PBE gives Ge2 S1 Te1 (Pm) a smallest first-neighbour distance of tellurium of 2.840 Å and a longest Te bond length in the first coordination shell of 3.125 Å.

r2SCAN+D3(BJ) predicts that monoclinic NbTe2 (C2/m) has a smallest first-neighbour distance of tellurium of 2.669 Å and a longest Te bond length in the first coordination shell of 2.912 Å.

PBE+D3(BJ) gives Mo1 Te8 W3 (Pm) (uniaxial [100] strain of -3.6%) a smallest first-neighbour distance of tellurium of 2.706 Å.

r2SCAN predicts that AuNaTe4 (P2/c) has a smallest first-neighbour distance of tellurium of 2.670 Å and a longest Te bond length in the first coordination shell of 2.771 Å.

r2SCAN+D3(BJ) gives Mo2SSe2Te (Cm) a smallest first-neighbour distance of tellurium of 2.692 Å and a longest Te bond length in the first coordination shell of 2.697 Å.

r2SCAN+D3(BJ) predicts that HfPtTe4 (P2/m) has a smallest first-neighbour distance of tellurium of 2.714 Å and a longest Te bond length in the first coordination shell of 2.881 Å.

PBE gives Ge3 Se1 Sn1 Te3 (Cm) a smallest first-neighbour distance of tellurium of 2.837 Å and a longest Te bond length in the first coordination shell of 3.239 Å.

rev-vdW-DF2 predicts that Bi1 Sb3 Sn2 Te8 (Cm) has a smallest first-neighbour distance of tellurium of 3.004 Å and a longest Te bond length in the first coordination shell of 3.250 Å.